DFT results

[r²SCAN + SOC] CaScS2F (space group P4/nmm): valence spin splitting = 0.00 meV, valence spin splitting coefficient α = 0.00 eV Å, conduction spin splitting = 0.00 meV, conduction spin splitting coefficient α = 0.00 eV Å
[r2SCAN] CoNi2Cu2 (space group P-3m1): log moment slope with log volume = 0.58, hydrostatic bulk modulus = 195 GPa
[r2SCAN] Ca2MnGa3 (space group P63/mmc): nearest neighbours (Mn–Ga) = 2.70 Å, nearest neighbours (Ca–Ga) = 3.14 Å
[r2SCAN] ThPtAl4Ge2 (space group R-3m): computed band gap with spin-orbit coupling = 0.00 eV
[r2SCAN] Ba2GdNbO6 (space group I4/m): other spins edge below the valence band top = 0.15 eV, other spins edge above the conduction band bottom = 0.15 eV
[r2SCAN] Li2PbRh2O6 (space group C2/m): volume = 12 Å³/atom
[r2SCAN] ZnSnF4 (space group P-1): volume = 14 Å³/atom
[r²SCAN+rVV10 shifted to the HSE06 gap] C14H11NO3S (space group P-1): refractive index at 589 nm (at 28° from c) = 1.75, refractive index at 589 nm (at 22° from b) = 1.85, refractive index at 589 nm (at 28° from a) = 2.04
[r²SCAN+rVV10] LiH2PO2 (lithium phosphinate) (space group C2/m): mean Bader charge (Li) = 0.90 e, mean Bader charge (H) = -0.58 e, mean Bader charge (P) = 3.45 e, mean Bader charge (O) = -1.59 e
[r2SCAN] FeRh2Pt (space group P4/mmm): states at Fermi level with spin-orbit coupling = 0.59 per eV per atom, cohesive energy with spin-orbit coupling = 5.27 eV/atom
[r²SCAN+rVV10] ReIn2H5 (space group I4mm): hole mass (in the ab plane) = 0.46 m_e, hole mass (along c) = 3.3 m_e
[r2SCAN] MgPd2In2 (space group P-3m1): reflectance (450 nm) = 50 %, reflectance (550 nm) = 41 %, reflectance (633 nm) = 39 %, reflectance (650 nm) = 48 %
[r2SCAN] Na3P4 (space group R-3c): field gradient Vzz (Na) = 0.75 ×10²¹ V/m², field gradient's asymmetry (Na) = 0.51, quadrupole coupling size (Na) = 1.88 MHz, highest NQR line (Na) = 0.980 MHz
[r²SCAN+U] Li3Al2CrO6 (space group C2/m): nearest neighbours (Al–O) = 1.91 Å, nearest neighbours (Cr–O) = 1.98 Å, nearest neighbours (Li–O) = 2.07 Å
[r2SCAN] Ba3SiO5 (tribarium silicate) (space group P-43m): bulk modulus = 81 GPa
[r2SCAN] GdP5 (space group P21/m): field gradient Vzz (Gd) = 10.9 ×10²¹ V/m², field gradient's asymmetry (Gd) = 0.34, quadrupole coupling size (Gd) = 334 MHz, highest NQR line (Gd) = 170 MHz